Q: What does r²SCAN+rVV10//rev-vdW-DF2 give for the reaction SiH3* → SiH2* + H* on Ru/Si-terminated CsCl-type RuSi(110) precovered with 14.4 Si per nm² (0.97 nm² cell) (remark: the same calculation in rev-vdW-DF2 missed its lab check on clean surfaces' barriers; the barrier may be too high, as the path starts above the reactants' lowest state)?
A: The ΔETS relative to the clean surface (gas-phase reference for both) is 1.17 eV.

Task: estimate the rev-vdW-DF2 result for the band of the C-C stretch of CH bonded to two C, Pt and Ru (mixed with the bend of CH bonded to two C, Pt and Ru; the lower in wavenumber of 2 such; 2 modes per cell) at the reacting site after the step Pt(MeCp)Me3 → C9H15Pt* + H* (Pt(MeCp)Me3 dissociates at a C-H bond of the ring's methyl) on clean Ru(0001) surface (1.0 nm² cell) (remark: the product may have lower forms).
Answer: average bond length for the stretching mode 1.479 Å

Task: estimate the DFT (r2SCAN) result for an O atom (bonded to 2 In and 1 Ga at 1.91 to 2.05 Å) in amorphous In-Ga oxide (In:Ga = 1:2) (defect-free, quenched sample 3) (remark: such values missed their lab check; a learned potential made the glass).
Answer: C_Q(¹⁷O) 5.21 MHz and η (EFG) 0.24

Task: estimate the RPBE result for Si diffusion along the bcc W Σ5[001](210) STGB (remark: the same calculation in r2SCAN missed its lab check; may depend on the cell's width).
Answer: Si_W–V_W pair migration barrier along [001] 2.03 eV, Si_W–V_W pair migration barrier along [1-20] 3.11 eV and Em(Si_i) along [001], interstitial or interstitialcy 1.28 eV

Q: What does optB86b-vdW on r²SCAN geometries give for vacancy-assisted germanium migration in Al3Ni2 (space group P-3m1) (on Al's site, paired with a vacancy of Al) (remark: the same calculation in r2SCAN missed its lab check; an upper bound)?
A: The activation energy of diffusion at a fixed vacancy concentration is 0.53 eV.

Q: What does vdW-DF2 give for MoO2Cl2 adsorbed on bare Au(111) (coverage 0.86 per nm², intact) (remark: the same calculation in r2SCAN+rVV10 missed its lab check; the real surface's reconstruction is left out)?
A: The energy of adsorption, negative when adsorption is favorable is -0.43 eV.

Q: What does HSE06 on r²SCAN+rVV10 geometries give for Al0.67Sc0.33N, layered hexagonal, buckling suppressed by constraint, cation-site dopants Zn (8.33%) and Ti (8.33%) (stress-free, one quasi-random Al24Sc16Ti4Zn4N48 cell) (remark: this method missed its lab check)?
A: The calculated VBM–CBM gap (counting any defect levels) is 1.79 eV.

Q: What does RPBE give for Sn4AuNi2 (space group R-3m) (remark: not checked against measurements)?
A: The electron-phonon interaction constant lambda is 0.342, the λtr (∥ a) is 0.338, the transport electron-phonon coupling constant λtr along c is 0.345 and the Allen-Dynes logarithmic average phonon frequency is 10.8 meV.

Task: estimate the DFT (r2SCAN) result for an O atom (neighbours Ga at 1.84 Å (which has 4 O), Zn at 1.98 Å (4 O), Zn at 2.02 Å (3 O), Zn at 2.08 Å (5 O); 3.36 Å from the defect) at an O vacancy holding one H (charge 0; as H on metal; the missing O was bonded to 1 Ga and 3 Zn; nearest metals Zn at 1.8 Å, Ga at 1.9 Å, Zn at 1.9 Å, Zn at 2.0 Å and Zn at 3.7 Å) in a-GaZnO (Ga:Zn = 1:1) (remark: a learned potential made the glass; it may ionize in a larger cell; this form is never the stable one in HSE06).
Answer: s-orbital spin population in the atom's PAW sphere 0.006 electrons and p-orbital spin population in the atom's PAW sphere 0.036 electrons

Task: estimate the PBEsol on HSE06 geometries result for S on N's site next to a vacancy of B in BN (space group F-43m) (charge -1, spin 1/2, about C3v symmetry, nucleus: B with 3 N at 1.54 to 1.57 Å and 1 S at 1.84 Å, 1.84 Å from the atom with the most spin, mean of 3 alike).
Answer: isotropic ¹¹B hyperfine coupling constant 0.85 MHz, b(¹¹B) (A∥ = a + 2b) 1.51 MHz, ¹¹B quadrupolar coupling constant CQ -0.28 MHz and net unpaired spin inside the atomic Voronoi polyhedron 0.018 electrons

Q: What does r²SCAN+rVV10 give for ZrS2 (space group P-3m1) (1T polytype, in shear on (0001) along [2-1-10], other stresses relaxed) (remark: the indices depend on the axes' setting, which may be turned 180° about c from the usual one)?
A: The frequency of the softest non-translational phonon mode in a small supercell under 7% shear strain (negative values denote imaginary modes) is 1.69 THz.

Q: What does r²SCAN+rVV10 give for a C atom (in a molecule with no bond to the surface; bonded to 3 H and C) of intact adsorbed EtOH on a-Si3N4 with 4.3 NH2/nm² and 4.3 NH/nm² (coverage 0.86 per nm²) (remark: one small patch, and a learned potential made the glass; the surface is metastable, as it has a lower form)?
A: The C-H bond distance is 1.09 Å, the r(C-C) is 1.52 Å and the vertical distance above the highest heavy atom of the adsorbate-free surface is 1.2 Å.

Q: What does DFT (r2SCAN) give for a Na_Ga center in β-Ga2O3 (space group C2/m) (on the Ga site with 6 O neighbours at a mean 2.00 Å, net spin 1 μB at charge -1 and 0 μB at charge -2) (remark: the host also self-traps holes; from an extrapolated curve; such barriers missed their lab check, and real ones can be far lower)?
A: The classical hole-capture energy barrier from the crossing of the configuration-coordinate curves, initial charge -2 is 0.04 eV.

Task: estimate the optB86b-vdW on r²SCAN geometries result for a Mn_Ta center in Ta (space group P4_2/mnm) (the lowest of the inequivalent sites) (remark: not checked against measurements).
Answer: E_sol(Mn) vs. bulk Mn -0.08 eV

Q: What does binary-encounter-Bethe (BEB) theory on G0W0 levels//ωB97X-D3(BJ) give for gaseous AlMe2(NC4H8) (name: dimethyl(pyrrolidino)aluminium) (remark: not checked against measurements)?
A: The electron energy at the peak of the ionisation cross section is 70 eV.

Task: estimate the r²SCAN + T-matrix and Boltzmann transport result for a Ni_i center in c-BP (charge +1, 1 unpaired electron, no free-carrier scattering, 1e20 defects/cm³) (remark: this method missed its lab check on dopants that give free carriers; leaves out scattering by the defect's spin or reorientation; sensitive to a small gap between the defect's levels).
Answer: phonon thermal conductivity at 200 K 237 W/(m·K), phonon thermal conductivity at 400 K 127 W/(m·K) and phonon thermal conductivity at 600 K 91.1 W/(m·K)

Task: estimate the RPBE on r²SCAN+rVV10 geometries result for a wurtzite GaN (0001) film sandwiched between short-circuited VO2-terminated SrVO3(001) electrodes (8 cation planes thick, cubic perovskite SrVO3 strained to fit the film, abrupt single-domain model) (remark: the same calculation in r2SCAN+rVV10 missed its lab check; an electrode reconstructed; sensitive to spin; a band edge is near the Fermi level in r2SCAN+rVV10, so carriers may spill into the film; includes any change in the interface's bonding).
Answer: change in electron Schottky barrier height on polarization reversal (P away from minus toward the electrode) 1.49 eV

Q: What does DFT (r2SCAN) give for an O atom (bonded to 1 In and 2 Zn; 3.81 Å from the defect) at two interstitial H from a split H2 (charge 0; as one H on metal and a hydroxyl; the metals nearest to either H are Zn at 1.6 Å, Zn at 2.3 Å, Zn at 2.4 Å, Zn at 2.4 Å and Zn at 2.6 Å) in a-InZnO (In:Zn = 1:3) (remark: such values missed their lab check; a learned potential made the glass)?
A: The C_Q(¹⁷O) is 2.42 MHz and the η (EFG) is 0.75.

Q: What does DFT (PBEsol) give for a Ti_i center in 4H-SiC (space group P6_3mc) (4H polytype, charge +2, 2 unpaired electrons) (remark: from a small supercell, whose images affect the defect strongly; the force constants are rough)?
A: The longitudinal force constant ΦL(Ti–C) for the 3 C atoms nearest to Ti is 9.7 eV/Å², the longitudinal force constant ΦL(Ti–Si) for the 3 Si atoms nearest to Ti is 14.1 eV/Å², the radial spring constant between titanium and the 4th to 6th closest carbon atoms is 2.7 eV/Å² and the radial spring constant between titanium and the 4th to 6th closest silicon atoms is 6.0 eV/Å².

Q: What does RPBE give for one Fe adatom at the A step of Cu(111), the step with a square microfacet?
A: The E_step − E_terrace (adatom at the lower step edge) is -0.582 eV.

Q: What does TASK on r²SCAN geometries give for MgZnO2 (Pmc21) with Nb on 6.25% of the Mg sites (1.3×10²¹ cm⁻³) (ordered alloy, periodic array of neutral dopants, at the undoped r2SCAN lattice, no spin-orbit coupling) (remark: not checked against measurements)?
A: The calculated mean height above the valence band edge of the majority-spin impurity band in the forbidden gap is 3.33 eV, the calculated bottom of the majority-spin impurity band in the band gap, measured from the valence band maximum is 3.32 eV, the calculated in-gap impurity band (IB) upper edge for majority spin (VBM = 0) is 3.34 eV, the occupancy of the majority-spin in-gap impurity band is 100 %, the dopant (Nb) contribution to the spin-majority defect band in the gap is 80 % and the contribution from the neighbours of Nb to the impurity band in the band gap (majority spin) is 14 %.

Task: estimate the RPBE//rev-vdW-DF2 result for the reaction ScCp2Cl* → ScCpCl* + (Cp)* on Al/Sc-terminated Al3Sc(111) precovered with 5.4 C2H5 per nm² (2.03 nm² cell) (remark: the layer rearranges into a higher form than its reference, and a lower one may exist; DFT didn't follow the whole path; the reactant is unbound in this method, so this means little).
Answer: forward activation barrier from the adsorbed reactant 3.70 eV

Task: estimate the r²SCAN+rVV10 result for an unsupported ultrathin film of rutile-phase TiO2 (P42/mnm) consisting of 6 cation planes parallel to (101) (2×1 cell, with 1 × (3 O replaced by 2 N) on each face per 50 Å² cell) (remark: not checked against measurements).
Answer: interlayer spacing between cation layers 1 and 2 (numbered from the surface, averaged over both faces) 2.391 Å, interlayer spacing between cation layers 2 and 3 (numbered from the surface, averaged over both faces) 2.428 Å and interlayer spacing between cation layers 3 and 4 (numbered from the surface, averaged over both faces) 2.534 Å

Task: estimate the HISS result for a near-interface V_O–Cl defect at Al2O3 on the cation-terminated In0.5Ga0.5As(001) surface (0.1 Å into the In0.5Ga0.5As from interface 1, the upper cation-terminated (001) face of In0.5Ga0.5As against Al2O3) (remark: one site in one model; shallow levels aren't counted; includes a wider rearrangement of the stack).
Answer: charge state with the lowest formation energy at every Fermi level in the In0.5Ga0.5As gap 1 e